Simulation summary

KErS₂(101̄4)/cubic CdSe(110) by r2SCAN+rVV10 → ideal work of separation 0.525 J m⁻², closest atomic contact across the interface 2.59 Å, interface dipole potential -1.17 eV
SnS(100)/Ge(110), lattice match 2 by r2SCAN+rVV10 → ideal work of separation 0.570 J m⁻², closest atomic contact across the interface 2.33 Å, interface dipole potential -0.616 eV
Ag(111)/KPrO₂(101̄4) by r2SCAN+rVV10 (remark: this method failed a lab check: work of separation) → ideal work of separation 0.659 J m⁻²
Fd-3m MgRh2O4(100) on C2/m Ga2O3(100) by r2SCAN+rVV10 → ideal work of separation 1.45 J m⁻², closest atomic contact across the interface 1.93 Å, interface dipole potential -0.138 eV
LaSn₃(111)/LaPb₃(111) by r2SCAN+rVV10 → ideal work of separation 1.42 J m⁻², closest atomic contact across the interface 3.35 Å, contact potential difference -0.0206 eV
Ag(111)/ZnTiO₃(101̄4) interface by r2SCAN+rVV10 (remark: this method failed a lab check: a work of adhesion's change between two substrates) → ideal work of separation 0.780 J m⁻², interfacial work of adhesion (bounded above by 2γ of the metal) 0.776 J m⁻², equilibrium wetting angle θ_eq 112 °
Nd₂O₃(0001)/Ag₂O(100) by r2SCAN+rVV10 → ideal work of separation 1.25 J m⁻², closest atomic contact across the interface 2.12 Å, interface dipole potential 0.260 eV
Pd₂Si(101̄0)/InGaSb₂(100) [zincblende (110)] by r2SCAN+rVV10 (remark: this method failed a lab check: work of separation) → ideal work of separation 1.55 J m⁻²
PtCoO₂(0001)/Pt₂Ge(101̄0), lattice match 2 by r2SCAN+rVV10 → ideal work of separation 4.68 J m⁻², closest atomic contact across the interface 2.41 Å, contact potential difference 0.158 eV
Rh(001)/CaCO₃(101̄4) interface by r2SCAN+rVV10 (remark: this method failed a lab check: a work of adhesion's change between two substrates) → ideal work of separation 0.920 J m⁻², interfacial work of adhesion (bounded above by 2γ of the metal) 0.923 J m⁻², equilibrium wetting angle θ_eq 134 °
Sb₂Se₃(100)/rhombohedral Al₂O₃(0001) by r2SCAN+rVV10 → ideal work of separation 0.381 J m⁻², closest atomic contact across the interface 2.55 Å, interface dipole potential -0.740 eV
R-3m NaYS2(0001) on F-43m BAs(111)B by r2SCAN+rVV10 → ideal work of separation 0.362 J m⁻², closest atomic contact across the interface 2.86 Å
P63/mmc LaSeF(10-10) on F-43m AlAs(110) by r2SCAN+rVV10 → ideal work of separation 0.690 J m⁻², closest atomic contact across the interface 1.73 Å, interface dipole potential -1.28 eV
Fm-3m Cu(111) on I41/amd YSi2(001), fit 2 by r2SCAN+rVV10 → ideal work of separation 2.60 J m⁻², closest atomic contact across the interface 2.20 Å, contact potential difference 0.483 eV
TiAl(101)/hexagonal Co(0001) by r2SCAN+rVV10 → ideal work of separation 4.39 J m⁻², closest atomic contact across the interface 2.33 Å, contact potential difference -0.646 eV
Sr₂Ta₂O₇(010)/AlAs(110) by r2SCAN+rVV10 → ideal work of separation 1.17 J m⁻², closest atomic contact across the interface 1.89 Å, interface dipole potential -2.10 eV
Pnnm NiSb2(010) on P-3m1 HfS2(0001) by r2SCAN+rVV10 (remark: this method failed a lab check: work of separation) → ideal work of separation 0.300 J m⁻²
P63/mmc MoS2(0001) on Pnma YCrO3(110) by r2SCAN+rVV10 → ideal work of separation 0.444 J m⁻², closest atomic contact across the interface 3.00 Å, interface dipole potential 0.907 eV
Hf(0001)/tetragonal zirconia-structured HfO₂(101) interface by r2SCAN+rVV10 (remark: this method failed a lab check: a work of adhesion's change between two substrates) → ideal work of separation 2.28 J m⁻², interfacial work of adhesion (bounded above by 2γ of the metal) 2.28 J m⁻², equilibrium wetting angle θ_eq 86.9 °
InAs(110)/MnS(100) by r2SCAN+rVV10 → ideal work of separation 0.411 J m⁻², closest atomic contact across the interface 2.80 Å, interface dipole potential -0.143 eV
Li(110)/Pt₃Ge₂(001) by r2SCAN+rVV10 → ideal work of separation 2.46 J m⁻², closest atomic contact across the interface 2.42 Å, contact potential difference -1.63 eV
P-62m Pd2Si(10-10) on C2/m CoGe(110) by r2SCAN+rVV10 → ideal work of separation 3.21 J m⁻², closest atomic contact across the interface 2.26 Å, contact potential difference -0.0731 eV
Pt(001) on ZrO2(110) (polar orthorhombic hafnia structure) by r2SCAN+rVV10 (remark: this method failed a lab check: a work of adhesion's change between two substrates) → ideal work of separation 1.68 J m⁻², interfacial work of adhesion (bounded above by 2γ of the metal) 1.68 J m⁻², equilibrium wetting angle θ_eq 109 °
P-6m2 InSe(0001) on F-43m BN(110) by r2SCAN+rVV10 → ideal work of separation 0.340 J m⁻², closest atomic contact across the interface 3.17 Å, interface dipole potential -0.154 eV
Ga₂Se₃(010)/ThO₂(110) by r2SCAN+rVV10 → ideal work of separation 1.38 J m⁻², closest atomic contact across the interface 1.89 Å, interface dipole potential 2.88 eV
CuAl(101̄)/RbDyO₂(101̄4) by r2SCAN+rVV10 (remark: this method failed a lab check: work of separation) → ideal work of separation 1.17 J m⁻²
Fm-3m HfO2(111) on Fm-3m CsH(100) by r2SCAN+rVV10 → ideal work of separation 0.481 J m⁻², closest atomic contact across the interface 1.91 Å, interface dipole potential 1.49 eV
NiS(112̄0)/TaIrTe₄(001) by r2SCAN+rVV10 → ideal work of separation 0.369 J m⁻², closest atomic contact across the interface 3.18 Å, contact potential difference 1.09 eV
MgAl₂O₄(110)/BP(110) by r2SCAN+rVV10 → ideal work of separation 1.57 J m⁻², closest atomic contact across the interface 1.45 Å, interface dipole potential -1.37 eV
Pd(001) on SiO2(0001) (quartz structure) by r2SCAN+rVV10 (remark: this method failed a lab check: a work of adhesion's change between two substrates) → ideal work of separation 0.410 J m⁻², interfacial work of adhesion (bounded above by 2γ of the metal) 0.414 J m⁻², equilibrium wetting angle θ_eq 143 °
ScAlCO(011̄2)/hexagonal GaN(101̄0) by r2SCAN+rVV10 → ideal work of separation 1.50 J m⁻², closest atomic contact across the interface 1.89 Å, interface dipole potential -0.628 eV
I41/amd In2S3(001) on P-3m1 AgScSe2(10-14) by r2SCAN+rVV10 → ideal work of separation 0.678 J m⁻², closest atomic contact across the interface 2.48 Å, interface dipole potential 0.135 eV